Computed values

| Crystal | Space group | System | Method | Remark | Result | experiment |
|---|---|---|---|---|---|---|
| CdZnMgO3 | Cm | - | r²SCAN | - | mean Zn–neighbor distance (4 nearest neighbors) 1.973 Å; mean Cd–neighbor distance (4 nearest neighbors) 2.180 Å | - |
| HfZrO4 | Cmmm | - | B3LYP | - | calculated energy gap 5.71 eV | - |
| SbTiO3 | R3m | - | r²SCAN | - | largest atomic spin magnetic moment 0.849 μB | - |
| MgTaNbO6 | P-421m | neutral Nb-on-Ta antisite, 36-atom cell | GGA-PBEsol | - | mean radial shift ⟨Δr⟩ of the defect's first neighbours (negative if inward) -0.003 Å; largest atomic shift in the host crystal 0.006 Å | - |
| Sc3Y2N5 | Immm | (010) surface, thickness t = 9.3 Å | GGA-PBEsol | doubtful: the gap is so narrow that the bands may be crossed or inverted | calculated direct band gap 0.074 eV | - |
| BiSbS3 | C2/m | isolated sheet, layer number N = 1 | HSEsol | - | calculated direct band gap 1.963 eV | - |
| PdFeZrSi2 | I-4m2 | (100) surface, thickness t = 3.9 Å | PET-OMat-S (machine-learned potential) | - | specific surface energy 1.81 J m-2 | - |
| beta-carborundum | - | (110) surface, slab thickness 4.6 Å, H-passivated | PBE+D3(BJ) | - | electron affinity (EA) 2.56 eV | - |
| gold (Au) | - | (111) surface, thickness t = 16.5 Å | WC | - | DOS near EF (about ±0.2 eV) 0.300 states/eV per atom | - |
| Mg2Y4Ni2CuAg | Amm2 | - | GGA-PBE | - | enthalpy of formation -0.35 eV/atom | - |
| silicon(IV) oxide (SiO2) | I-4 | (110) surface, thickness t = 12.5 Å | GGA-PBEsol | doubtful: it includes the strain energy of another functional's geometry | specific surface energy 1.70 J m-2 | SiO2 (amorphous): mean surface energy = 0.26 J/m² (siloxane (Si-O-Si) surface) |
| VTiTa2C4 | C2/m | - | PET-OMAD-S (machine-learned potential) | - | bulk modulus B 282 GPa | - |